First-principles data

Within PBE, ordered Sn0.5Ge0.3Si0.2 (Cm) is found to have a lattice parameter along the a axis of 14.39 Å, a unit-cell edge length b of 4.358 Å, a c of 10.64 Å, a density ρ of 4.955 g/cc, a nearest-neighbor distance averaged over all atoms of 2.595 Å and a β (conventional cell) of 119.4 °. SnPbGe2 (Pmm2) was studied in LDA, where its formation energy from the elements equals 0.22 eV/atom.